HSE06 on r2SCAN geometries run on a-In-Ga-O (cation ratio In:Ga = 1:5), Ga atom (bonded to 5 O; 3.78 Å from the defect) at an O vacancy holding two H (charge +2; as one H on metal and a hydroxyl; the missing O was bonded to 3 Ga; nearest metals Ga at 1.9 Å, Ga at 1.9 Å, Ga at 3.1 Å, Ga at 3.8 Å and Ga at 3.9 Å) (remark: such values missed their lab check; a learned potential made the glass) finished: ⁷¹Ga NMR quadrupolar coupling parameter C_Q = 11.1 MHz